- Y5Ir2, (001) surface slab, about 7 Å thick: r2SCAN meta-GGA average DOS within approximately ±0.2 eV of the Fermi level 0.974 states/eV per atom
- Hf2PbC (space group P63/mmc), (11-20) surface, 5.0 Å film: r2SCAN+rVV10+SOC (remark: doubtful: it includes the strain energy of another functional's geometry) E_surf 2.21 J/m^2
- Ta2Nb5 (space group I4/mmm), (110) surface, 4.6 Å film: r2SCAN meta-GGA average DOS within approximately ±0.2 eV of the Fermi level 1.362 states/eV per atom
- BeLa3AlS7 (space group P63), Sn dopant on an Al site, 1 in 4: HSE06 hybrid DFT calculated largest spacing between adjacent energy levels near the Fermi level 1.248 eV, calculated energy gap between occupied and unoccupied states 0.619 eV, total spin moment ms of the cell 1 Bohr magnetons, maximum spin magnetic moment on a single atom 0.239 Bohr magnetons
- Mn2Ga3 (space group P4/m), Pb substituting for Ga (next to 8 Ga and 4 Mn), 1 in 18: r2SCAN meta-GGA average DOS within approximately ±0.4 eV of the Fermi level 0.483 states/eV per atom, near-EF spin polarization -16.23 %, total spin moment ms of the cell 40.11 Bohr magnetons, maximum spin magnetic moment on a single atom 3.669 Bohr magnetons
- InAuAs2 (010) surface (space group C2/m), 5.5 Å film: HSE06 hybrid DFT calculated bandgap energy 0.00 eV
- Y5Rh2Au (space group Fmmm), neutral missing Rh atom, 32-atom cell: v2-sregTM average DOS within approximately ±0.4 eV of the Fermi level 0.981 states/eV per atom
- TiSi3C4 (space group Cm): PET-OMat-S+D3(BJ) (machine-learned potential) atomic volume 10.9 Å^3/atom
- ZrTiNi2Ge2 (space group R3m): DFT (PBEsol) bulk modulus B 155 GPa
- ScHfIrCu (110) surface (space group F-43m), 9.1 Å film: HSE06 hybrid DFT average DOS within approximately ±0.2 eV of the Fermi level 0.535 states/eV per atom
- FeRhCo2 (100) surface (space group I-4m2), 7.2 Å film: HSE06 hybrid DFT calculated bandgap energy 0.00 eV
- Sn5Ge3Si4 (space group P3m1), Sb substituting for Sn (site 4 of 5), 6.67% Sb: r2SCAN meta-GGA (remark: doubtful) total spin moment ms of the cell 0.434 Bohr magnetons, maximum spin magnetic moment on a single atom 0.031 Bohr magnetons
- Mn2Au3Al (space group P4mm): DFT (PBEsol) bulk modulus B 127 GPa
- FePd3 (space group I4/mmm), neutral missing Pd atom (site 1 of 3), 32-atom cell, Pd-rich: MACE-MPA-0 (machine-learned potential) defect formation enthalpy ΔHf 1.41 eV
- RhPt (10-11) surface (space group R-3m), 7.0 Å film: HSE06 hybrid DFT (remark: doubtful: it includes the strain energy of another functional's geometry) E_surf 2.16 J/m^2
- TiFe4Au (space group F-43m), neutral missing Ti atom, 24-atom cell: DFT-LDA average DOS within approximately ±0.4 eV of the Fermi level 1.058 states/eV per atom, near-EF spin polarization -13.32 %, total spin moment ms of the cell 27.95 Bohr magnetons, maximum spin magnetic moment on a single atom 1.840 Bohr magnetons
- MnCoO4 (110) surface (space group Imma), 4.0 Å film: r2SCAN+rVV10 (remark: doubtful: it includes the strain energy of another functional's geometry) E_surf 1.36 J/m^2
- Cd3Zn2SeTe4 (space group I-4m2): HSE06 hybrid DFT calculated bandgap energy 1.58 eV
- ordered Cs2S0.5Se0.5 (space group R-3m), neutral Se-on-S antisite defect, 24-atom cell: HISS calculated largest spacing between adjacent energy levels near the Fermi level 3.011 eV, calculated energy gap between occupied and unoccupied states 3.011 eV
- Hf3ZrN4 (space group R3m): DFT (PBEsol) average DOS within approximately ±0.4 eV of the Fermi level 0.337 states/eV per atom
- CsNaTiO3 (space group Cmcm), Br substituting for O (6-fold site), 1 in 24: r2SCAN meta-GGA substitution energy 3.72 eV
- Y2Hf3Zn2 (space group R3m), Cd dopant on a Zn site (next to 4 Hf, 4 Y and 3 Zn), 1 in 8: TM average DOS within approximately ±0.4 eV of the Fermi level 0.719 states/eV per atom
- AgCu3Al6 (space group P3m1), Pb dopant on an Al site (site 2 of 6), 1 in 18: DFT-LDA (remark: doubtful: it includes the strain energy of another functional's geometry) substitution energy 1.21 eV
- Hf3Zr2C2N3 (110) surface (space group I4mm), 9.1 Å film: HSE06 hybrid DFT calculated bandgap energy 0.00 eV
- IrNiSe4 (space group C2/m), Cl substituting for Se (next to 2 Ir and 1 Ni), 1 in 24: r2SCAN+D3(BJ) average DOS within approximately ±0.4 eV of the Fermi level 0.396 states/eV per atom
- KInW2O8 (space group P-3m1), neutral K self-interstitial, 36-atom cell: CAM-B3LYP (remark: doubtful: the k-mesh, or the interpolation on it, may be too coarse) calculated largest spacing between adjacent energy levels near the Fermi level 7.179 eV, calculated energy gap between occupied and unoccupied states 1.690 eV
- LaPd7As2 (100) surface (space group I4/mmm), 6.2 Å film: DFT (PBEsol) E_surf 1.21 J/m^2
- RbLiZnO2 (110) surface (space group C2/m), 12.7 Å film: r2SCAN+D4 calculated bandgap energy 2.14 eV
- cubic CaZrF6 (space group Fm-3m): HSE06 hybrid DFT calculated bandgap energy 9.32 eV
- CaYRh2 (space group P4/mmm): PET-OMat-S (machine-learned potential) C44 29.49 GPa, ν_VRH 0.303, polycrystalline longitudinal elastic wave velocity vl 4.299 km s⁻¹, S-wave velocity of the polycrystalline material 2.285 km s⁻¹, Debye temperature (elastic) 278.8 K
- PdSnS (space group Pca21): DFT (PBEsol) bulk modulus B 112 GPa
- TiV5Sb2 (space group P-4m2), neutral missing vanadium atom (site 1 of 2), 32-atom cell, from the pure elements: rMS-RPBEl (remark: doubtful: it includes the strain energy of another functional's geometry) defect formation enthalpy ΔHf 1.72 eV